First-principles data

TlH3S2 (Pmma); r2SCAN+rVV10; magnetization M: 0.0 μB/atom
barium beryllium titanium oxide BaBeTiO4 (P3); r2SCAN; magnetization M: 0.0 μB/atom